TaNbCN [P3m1], +1.2% biaxial strain in the (0001) plane; r²SCAN+rVV10; calculated bandgap energy 0.00 eV